formula & symmetry & system & theory & remark & result \\
\hline
Li2InGaSe2Te2 & C2 & - & DFT (PBEsol) & - & harmonic average of the effective mass of holes over crystal directions 0.372 m0; Hill-averaged shear modulus G_H 13.28 GPa; VRH Young's modulus 34.98 GPa; Voigt-Reuss-Hill Poisson ratio ν_VRH 0.317; longitudinal sound velocity v_l (polycrystalline) 3.277 km/s \\
Pd7Li3 & C2/m & - & PET-OMat-S (machine-learned potential) & without LO-TO splitting & highest-frequency Γ mode without LO–TO splitting 366 1/cm \\
PuNi2Si2 & I4/mmm & - & HSE06 hybrid DFT & - & net magnetic moment μ 0.00 μB per atom \\
SrZrSb2 & R-3m & - & DFT (PBEsol) & - & DOS within ~0.2 eV of E_F 0.246 states/eV per atom; average v_F 5.973 10⁵ m/s \\
LuZnSn & P6_3/mmc & - & MACE-MPA-0 (machine-learned potential) & - & ΔH_f -0.44 eV atom⁻¹ \\
ZnCdVN3 & Cm & - & SevenNet-0+D3(BJ) (machine-learned potential) & - & ΔH_f -0.31 eV atom⁻¹ \\
barium tungstate & I4_1/amd & - & DD-r2SCANH & - & theoretical band gap 7.81 eV \\
Ta5Al & Cmmm & +2.25% uniaxial strain parallel to [010] & DFT (PBEsol) & - & atomic volume 17.4 Å^3/atom \\
Rb2AgF5 & P4/mmm & -1% uniaxial strain parallel to [100] & DFT (PBEsol) & - & DOS within ~0.2 eV of E_F 0.649 states/eV per atom; strain energy per atom 0.079 meV atom⁻¹; stress along the uniaxial loading direction (positive for tension) -0.294 GPa \\
Co2HfZr2S8 & C2/m & on the lattice of Mn2HfZr2S8 & HSE06 hybrid DFT & - & maximum atom-resolved spin moment 1.034 μ_B \\
CaScSeS & R3m & - & SevenNet-0 (machine-learned potential) & - & c44 39.51 GPa; Voigt-Reuss-Hill Poisson ratio ν_VRH 0.294; longitudinal sound velocity v_l (polycrystalline) 5.396 km/s; transverse elastic wave velocity in the polycrystal 2.916 km/s; θ_D from the mean sound velocity 346.9 K \\
K2ZrBr5Cl & I4mm & - & PET-OMAD-S (machine-learned potential) & - & atomic volume 31.6 Å^3/atom \\